Simulation summary

* underdense amorphous InGaZnO$_{4}$ of density 5.53 g/cm³, O atom (bonded to 3 In and 1 Zn; 3.12 Å from the defect) at interstitial H (charge -1; as a hydroxyl; nearest metals In at 2.5 Å, Ga at 2.6 Å, In at 2.8 Å, In at 2.8 Å and Zn at 2.9 Å): r2SCAN meta-GGA (remark: such values missed their lab check; a learned potential made the glass; it may ionize in a larger cell; metals trap two of the electrons, and in HSE06 such forms are almost never as stable as charge +1) electric quadrupole coupling constant C_Q of the O-17 nucleus 2.64 MHz, η$_{Q}$ 0.27